Simulation summary

Formula  Space group  System  Functional  Remark  Ionization energy [eV]
In2GaSb3  Imm2, orthorhombic  (010)-oriented surface, thickness t = 20.3 Å  HSEsol  -  4.86
SbTeCl  P3m1, trigonal  isolated sheet, 1-layer  r2SCAN+D3(BJ)  doubtful  6.92
BaZnTiSe4  P4/nbm  (100) surface, 12.2 Å film  HSE06  -  6.37
BaTlSb  P63mc, hexagonal  (10-10)-oriented surface, thickness t = 8.4 Å  PBEsol  -  3.18
ZrMo2Se4Te2  Cm  sheet, 1 layer  HSEsol  doubtful  5.31
Hg3STe2  Cmc21, orthorhombic  (010)-oriented surface, thickness t = 3.8 Å  r2SCAN+D3(BJ)  -  5.30
Ga4BAs4Sb  R3m, rhombohedral  (11-20)-oriented surface, thickness t = 5.9 Å  HISS  -  5.29
Sc4GeO8  C2/m  (100) surface, 5.0 Å film  r2SCAN  -  6.38
ordered AgGaS0.5Se1.5  C2, monoclinic  (100)-oriented surface, thickness t = 10.9 Å  HISS  -  7.11
KBiTe2  R-3m, rhombohedral  (11-20)-oriented surface, thickness t = 6.8 Å  HSE12  -  4.73
BiSF  Pnma  sheet, 3 layers  r2SCAN+D3(BJ)  -  6.26
FePd2O6  -  neutral Pd-on-Fe antisite in a sheet, 36-atom cell  TM  doubtful  7.21